First-principles data

crystal	case	theory	shortest H-bond distance r(H···N), surface O-H donor [angstrom]	largest change in Mo–N bond distance upon adsorption [angstrom]	largest change in C–N bond distance upon adsorption [angstrom]
Mo(NtBu)2(NMe2)2 adsorbed on α-cristobalite SiO2(101) with 4.9 single silanols per nm²	molecularly adsorbed at 0.61 per nm²	r2SCAN+rVV10	1.75	0.021	0.019